monoclinic PdC2O4 (space group P21/c), on the lattice of NiC2O4; WC; density of states within about 0.4 eV of the Fermi level: 0.284 states/eV per atom